DFT results

compound & space group & theory & result \\
\hline
palladium boride Pd₇B₃ & P6₃mc & r2SCAN+rVV10 & theoretical density 10.60 g/cm^3; ΔE vs. competing phases 18 meV/atom; cohesive energy E_c 5.26 eV atom⁻¹; Fermi-level density of states 0.35 per eV per atom \\
Zr6Si2O15 & Cm & r²SCAN & theoretical density 5.45 g/cm^3; ΔE vs. competing phases 118 meV/atom; cohesive energy E_c 7.16 eV atom⁻¹ \\